Compound, Symmetry, Theory, "Electrons per atom (filled shells, Zn 3d)", "Band centre from the valence band top (filled shells, Zn 3d) [eV]", "Electrons per atom (filled shells, In 5s)", "Band centre from the valence band top (filled shells, In 5s) [eV]", "Electrons per atom (filled shells, In 5p)", "Electrons per atom (filled shells, Te 5s)"
ZnIn₂Te₂Se₂, P1, r²SCAN+rVV10, 10, -6.76, 1.1, -6.01, 1.7, 1.8